DFT results

optB88-vdW gives Fe substituting for Mn in Cs2MnCl4 in C2/m (1 in 4) a calculated widest gap near the Fermi level of 0.991 eV and a calculated gap between filled and empty levels of 0.315 eV.